PBEsol run on Ag4NiPt5 (P4/mmm, #123), at the lattice parameters of Pt5NiZn4 finished: average nearest-neighbor distance ⟨dNN⟩ = 2.623 Å, ⟨dNN⟩ (Ag site, 12-fold coordination) = 2.727 Å
r2SCAN run on BiSr5PO2 (Cm, #8), at the lattice parameters of Ba5BiPO2 finished: average nearest-neighbor distance ⟨dNN⟩ = 2.650 Å, average distance from the Sr site to the atoms in its nearest-neighbour shell = 2.636 Å
r2SCAN run on Zn2LaSi2 (P4/mmm), on the lattice of Mg2LaSi2 finished: average nearest-neighbor distance ⟨dNN⟩ = 2.719 Å, ⟨dNN⟩ (Zn site, 8-fold coordination) = 2.899 Å
r2SCAN run on Ru3Pt5 (Cmmm), on the lattice of Ru3Ni5 finished: average nearest-neighbor distance ⟨dNN⟩ = 2.529 Å, ⟨dNN⟩ (Pt site, 12-fold coordination) = 2.550 Å
r2SCAN run on PtBaN (P42/mmc, #131), under +2.25% shear between [100] and [001] finished: average nearest-neighbor distance ⟨dNN⟩ = 2.234 Å, shortest N–neighbor distance in the first coordination shell = 1.931 Å, maximum distance from N to its first-shell neighbors = 1.931 Å
r2SCAN run on lead pyrotantalate (Fd-3m, #227), at the lattice parameters of Ca2Ta2O7 finished: average nearest-neighbor distance ⟨dNN⟩ = 2.047 Å, ⟨dNN⟩ (Pb site, 2-fold coordination) = 2.263 Å
r2SCAN run on indium monotelluride (Fm-3m, #225), +2.4% axial strain along [111] at fixed cross-section finished: average nearest-neighbor distance ⟨dNN⟩ = 3.141 Å, shortest In–neighbor distance in the first coordination shell = 3.141 Å, maximum distance from In to its first-shell neighbors = 3.141 Å
r2SCAN run on zirconium monosulfide (P4/nmm, #129), +2% axial strain along [100] at fixed cross-section finished: average nearest-neighbor distance ⟨dNN⟩ = 2.643 Å, shortest Zr–neighbor distance in the first coordination shell = 2.643 Å, maximum distance from Zr to its first-shell neighbors = 2.878 Å
r2SCAN run on NiRu2Ti (P4/mmm, #123), at the lattice parameters of WRu2Ni finished: average nearest-neighbor distance ⟨dNN⟩ = 2.643 Å, ⟨dNN⟩ (Ti site, 12-fold coordination) = 2.664 Å
HSE06 run on Cd3HgSTe3 (R3m, #160), at the lattice parameters of HgZn3STe3 finished: average nearest-neighbor distance ⟨dNN⟩ = 2.604 Å, average distance from the Cd site to the atoms in its nearest-neighbour shell = 2.608 Å
r2SCAN run on Ga2Sc2Y3N7 (I4/mmm, #139), at the lattice parameters of Y3Sc2In2N7 finished: average nearest-neighbor distance ⟨dNN⟩ = 2.212 Å, ⟨dNN⟩ (Ga site, 6-fold coordination) = 2.327 Å
PBEsol run on MnCsC3N3 (Fm-3m, #225), -2.25% axial strain along [111] at fixed cross-section finished: average nearest-neighbor distance ⟨dNN⟩ = 1.559 Å, shortest N–neighbor distance in the first coordination shell = 1.184 Å, maximum distance from N to its first-shell neighbors = 1.184 Å
r2SCAN run on Rh7Cr3 (C2/m, #12), at the lattice parameters of Cr3Pt7 (remark: doubtful) finished: average nearest-neighbor distance ⟨dNN⟩ = 2.694 Å, ⟨dNN⟩ (Rh site, 12-fold coordination) = 2.754 Å
r2SCAN+D3(BJ) run on In3Se4 (R-3m, #166), -3.6% axial strain along [1-100] at fixed cross-section finished: average nearest-neighbor distance ⟨dNN⟩ = 2.688 Å, shortest In–neighbor distance in the first coordination shell = 2.617 Å, maximum distance from In to its first-shell neighbors = 2.816 Å
PBEsol run on GaFe5Si2 (I4/mmm, #139), at the lattice parameters of Fe5GaGe2 finished: average nearest-neighbor distance ⟨dNN⟩ = 2.442 Å, ⟨dNN⟩ (Si site, 8-fold coordination) = 2.442 Å
HSE06 run on bismuth oxyselenide (I4/mmm, #139), +1.5% axial strain along [100] at fixed cross-section finished: average nearest-neighbor distance ⟨dNN⟩ = 2.507 Å, shortest Se–neighbor distance in the first coordination shell = 3.305 Å, maximum distance from Se to its first-shell neighbors = 3.933 Å